tetragonal Zr₂FePd (space group P4/mmm, no. 123) was studied in PBEsol+DMFT, where its largest screened d-shell local moment in the paramagnetic phase equals 0.812 μB, its largest unscreened (instantaneous) d-shell local moment equals 1.889 μB and its quasi-particle mass in units of the bare band mass equals 1.775.
cubic iron monoaluminide (space group Pm3̄m, no. 221) was studied in PBEsol+DMFT, where its largest screened d-shell local moment in the paramagnetic phase equals 0.585 μB and its largest unscreened (instantaneous) d-shell local moment equals 1.733 μB.
Within PBEsol+DMFT, a (001)-oriented surface of perovskite GdTiO₃ (film thickness 10.7 Å) is found to have a largest screened d-shell local moment in the paramagnetic phase of 0.617 μB, a largest unscreened (instantaneous) d-shell local moment of 1.364 μB and a quasi-particle mass in units of the bare band mass of 2.284.
Substitutional Mn on the Ni site (Mn_{Ni}) in η-Ti₄Ni₂O (sublattice concentration 1/8) was studied in PBEsol+DMFT, where its largest screened d-shell local moment in the paramagnetic phase equals 0.920 μB and its largest unscreened (instantaneous) d-shell local moment equals 2.306 μB.
Within PBEsol+DMFT, neutral antisite Rh on the Ti sublattice (Rh_{Ti}) in cubic TiRhCo₄ (space group F4̄3m, no. 216) (24-site supercell) is found to have a largest screened d-shell local moment in the paramagnetic phase of 0.664 μB and a largest unscreened (instantaneous) d-shell local moment of 1.599 μB.
Within PBEsol+DMFT, substitutional Ir on the Fe site (Ir_{Fe}) in epsilon-iron monosilicide (space group P2₁3, no. 198) (sublattice concentration 1/16) is found to have a largest screened d-shell local moment in the paramagnetic phase of 0.520 μB and a largest unscreened (instantaneous) d-shell local moment of 1.706 μB.
tetragonal RhCu₃Pd₂ (space group P4/mmm, no. 123) was studied in PBEsol+DMFT, where its largest screened d-shell local moment in the paramagnetic phase equals 0.307 μB, its largest unscreened (instantaneous) d-shell local moment equals 1.219 μB and its quasi-particle mass in units of the bare band mass equals 1.228.
L12 MnPt₃ (space group Pm3̄m, no. 221) was studied in PBEsol+DMFT, where its largest screened d-shell local moment in the paramagnetic phase equals 3.959 μB and its largest unscreened (instantaneous) d-shell local moment equals 4.065 μB.